Simulation summary

Formula; Case; Functional; Remark; q_Ge (IAO, ground state) [e]
HfO2/SiO2 on Si0.5Ge0.5(001) pseudomorphically strained to Si; "Ge atom (bonded to 3 Si at 2.37 to 2.40 Å and 1 Ge at 2.40 Å; 6.1 Å from the defect's centre; 7.4 Å into the Si0.5Ge0.5 from the Si0.5Ge0.5/SiO2 interface at the channel's upper face) at interstitial H (charge -1; 7.2 Å into the Si0.5Ge0.5 from the Si0.5Ge0.5/SiO2 interface at the channel's upper face) in a stack"; DFT-HSE06; "one small model of the interface; the alloy is an ordered stand-in"; -0.07